Crystal, System, Functional, Remark, Enthalpy of mixing from the two-dimensional end members CrSiTe3 and CrSiS3 of the same structure type [meV atom⁻¹]
CrSiTeS2, two-dimensional (2D) nanosheet, WC, not the ground state; doubtful: it includes the strain energy of another functional's geometry, 21.27